Simulation summary

| Formula | Symmetry | System | Functional | Remark | VBM depth below vacuum [eV] |
|---|---|---|---|---|---|
| barium fluorotitanate | - | (11-20)-cut slab, t ≈ 7 Å, outermost F atoms replaced with H | HSE06 | - | 7.4 |
| ordered Hg0.75Zn0.25Se(100) slab | I-42m | 9.0 Å thick film | r2SCAN | - | 6.1 |
| pyrite-type magnesium ditelluride(110) slab | - | 9.9 Å thick film | revTPSS | - | 5.0 |
| ordered ZnSe0.5Te0.5(010) slab | Cm | 10.4 Å thick film | r²SCAN+D4 | - | 5.7 |
| BiSbSeTe2 | - | two-dimensional crystal | PBEsol | - | 5.1 |
| FeSeS(001) slab | P2_13 | 11.0 Å thick film | PBEsol | - | 4.9 |
| lanthanum titanium trioxide(001) slab | C2/m | 5.8 Å thick film | MGGAC | - | 2.9 |
| wolframite-type magnesium molybdate(010) slab | - | 11.4 Å thick film | HSE06 | - | 7.9 |
| strontium zirconium oxide(010) slab | C2/c | 10.0 Å thick film | optB88-vdW | - | 4.4 |
| Bi2SSe2 | R3m | two-dimensional crystal, 3-layer slab | HSE06+D3 | doubtful | 6.7 |
| BeAs2 (beryllium arsenide) | P2_1/c | (001) slab, 11.0 Å thick film | r2SCAN | - | 5.3 |
| LaFAt2 | R3m | two-dimensional crystal, 2-layer slab | LDA | doubtful: the result may have an error that comes from the set-up or the analysis | 5.9 |
| Ba2SrS3 | P-3m1 | (10-10) surface, 3.8 Å film | PBEsol | - | 3.5 |
| Mg2CdN2 (magnesium cadmium nitride) | I4/mmm | (110) slab, 4.4 Å thick film | r²SCAN+rVV10 | - | 4.4 |
| TlHfS2Cl(100) slab | P2_1/m | 16.0 Å thick film | revTPSS | - | 5.7 |
| ScSe2 (scandium selenide) | - | two-dimensional crystal | r²SCAN+D3(BJ) | - | 6.4 |